Simulation summary

La2NiGaSi2 (Imm2), compare: mixture by RPBE against the same mixture relaxed again -> RPBE energy relative to the mixture of competing phases 33 meV atom⁻¹
Ni5SrP2 (Immm, No. 71), compare: mixture by RPBE against the same mixture relaxed again -> RPBE energy relative to the mixture of competing phases 9 meV atom⁻¹